Computed values

Calculations on TiCo5 (R32, no. 155) with PET-OMat-S (machine-learned potential) yield a polycrystalline shear wave velocity of 2.921 km/s and a θ_D from the mean sound velocity of 432.8 K.

Calculations on YSc4AlInN7 (Cm, no. 8) with SevenNet-0 (machine-learned potential) yield a polycrystalline shear wave velocity of 4.414 km/s and a θ_D from the mean sound velocity of 643.9 K.

With rigid-ion Morse (force field), we obtain for Mg2SiGeO6 (Cm) a polycrystalline shear wave velocity of 4.316 km/s and a θ_D from the mean sound velocity of 649.9 K.

Calculations on Mg8LaPr3 (P-4m2, no. 115) with PET-OMat-S (machine-learned potential) yield a polycrystalline shear wave velocity of 1.963 km/s and a θ_D from the mean sound velocity of 216.4 K.

Calculations on Sc2InGaAl4O12 (P1, no. 1) with MACE-MPA-0 (machine-learned potential) yield a polycrystalline shear wave velocity of 4.251 km/s and a θ_D from the mean sound velocity of 627.0 K.

Calculations on Y4InCu3 (Im-3m, no. 229) with r2SCAN yield a polycrystalline shear wave velocity of 2.545 km/s and a θ_D from the mean sound velocity of 298.1 K.

With MACE-MPA-0 (machine-learned potential), we obtain for Si3CO8 (C2) a polycrystalline shear wave velocity of 4.382 km/s and a θ_D from the mean sound velocity of 612.6 K.

Calculations on Mo3Al3SiGe2 (C2, no. 5) with PET-OMat-S (machine-learned potential) yield a polycrystalline shear wave velocity of 3.832 km/s and a θ_D from the mean sound velocity of 514.1 K.